Computed values

## cinnabar HgTe, 1 GPa
rev-vdW-DF2 results
lowest optical phonon at the zone centre (negative if imaginary): 24.56 cm⁻¹

## Li₅InP (P4/mmm)
PET-OMat-S (machine-learned potential) results
lowest optical phonon at the zone centre (negative if imaginary): 91.78 cm⁻¹

## GeSe, two-dimensional structure, biaxial in-plane strain ε = -1.5%
DFT (PBE) results
lowest optical phonon at the zone centre (negative if imaginary): 71.25 cm⁻¹

## Sr₂GeMnO₆ (P3̄m1)
CHGNet 0.3.0 (machine-learned potential) results
remark: not the ground state
lowest optical phonon at the zone centre (negative if imaginary): 36.88 cm⁻¹

## AlSc₄N₅ (R3̄m)
PET-OMat-S (machine-learned potential) results
lowest optical phonon at the zone centre (negative if imaginary): 119.3 cm⁻¹

## Y6ScInN8 (C2/m)
SevenNet-0 (machine-learned potential) results
lowest optical phonon at the zone centre (negative if imaginary): 87.57 cm⁻¹

## ScSbSTe₂ (R3m)
PBE+D3(BJ) results
lowest optical phonon at the zone centre (negative if imaginary): 57.42 cm⁻¹

## Bi₂S₃, two-dimensional structure, biaxial in-plane strain ε = +1%
DFT (PBEsol) results
lowest optical phonon at the zone centre (negative if imaginary): 32.57 cm⁻¹